Task: estimate the rigid-ion Morse (force field) result for ScZn2LiO4 (space group I-42m).
Answer: lowest optical phonon at the zone centre (negative if imaginary) 175.6 cm⁻¹